DFT-HSE06 gives ZrSrTeO₆ (P312) a calculated band gap of 4.57 eV. DFT-PBEsol predicts that the (133) surface of Y2Ir5B4 (Fmmm) has an electron work function of 4.40 eV.